DFT results

Within r²SCAN, copper at a Σ7 (321)[1̄11] symmetrical tilt grain boundary in face-centered cubic rhodium (substitutional (Rh replaced), solute loading 1.23 atoms per nm²) is found to have a minimum Cu–Rh separation of 2.44 Å, a copper solute charge by Bader partitioning of 0.17 e and an additional expansion perpendicular to the boundary plane vs. the clean boundary of -0.03 Å.